Calculated properties

RPBE gives C2GeSn in #11 (remark: doubtful: it includes the strain energy of another functional's geometry) an energy of mixing from GeC and SnC in the R-3m structure of 38.74 meV/atom.